First-principles data

Hg2TiSe4 (C2) by DFT (r2SCAN) => lattice parameter a 8.249 Å, unit-cell edge length b 11.54 Å, length of lattice vector c 5.833 Å, density 6.467 g/cm3, average nearest-neighbour interatomic distance 2.489 Å, average distance between Ti and its 4 nearest neighbours 2.410 Å
high-temperature clinoenstatite (MgSiO3) (C2/c), (001) surface, 7.4 Å film by MACE-MPA-0+D3(BJ) (machine-learned potential) => γ_surf 1.47 J m-2
BaNaCuO2 (C2/c) by MACE-MPA-0 (machine-learned potential) => bulk modulus 46 GPa
soda niter (NaNO3) by mBJ => calculated band gap 5.23 eV
Nb2SC (Imm2, No. 44) by DFT (PBE) => formation energy per atom -0.69 eV per atom
Pd2Si (P-62m), (10-10) surface, 5.6 Å film by DFT-LDA => average nearest-neighbour interatomic distance 2.372 Å, film thickness t from the outermost nuclear positions 4.095 Å, minimum nearest-neighbour distance 2.360 Å
Ta2W2CN3 (Fmm2) by DFT (PBEsol) => near-Fermi-level density of states (DOS, window half-width ≈ 0.4 eV) 0.230 states/eV per atom, mixing energy relative to TaWN2 and TaWC2 in the Pmm2 structure -148.2 meV/atom
Ge (germanium) (P43212, No. 96), (001) surface, hydrogen-terminated film, 7.1 Å thick by DFT (PBE) => slab thickness between the outermost non-H nuclei 5.692 Å, d_min (non-H atoms only) 2.443 Å